{"formula": "(1 1 0)-oriented Ag2CdSiSe2Te2 surface", "sg": "Fmm2", "case": "film thickness 15.1 Å", "xc": "HISS", "calculated VBM–CBM gap [eV]": 2.10}
{"formula": "AlGa3Se2S2Te2", "sg": "P1", "xc": "DFT (PBEsol)", "calculated VBM–CBM gap [eV]": 1.68}
{"formula": "Mg4CeNdSi4", "sg": "I4/mmm", "xc": "HSE06 hybrid DFT", "calculated VBM–CBM gap [eV]": 0.00}
{"formula": "BiAs5Sb2Se4Te8", "sg": "Pm", "xc": "LAK", "calculated VBM–CBM gap [eV]": 0.29}